CaAl<sub>2</sub>SnO<sub>6</sub> (R3, rhombohedral) | DFT (r2SCAN) | total (electronic + ionic) dielectric constant: 12